DFT results

crystal  space group  method  Fermi-level density of states D(E_F) of the bulk crystal [states/(eV atom)]
Pd2Al3  P-3m1  r2SCAN  0.220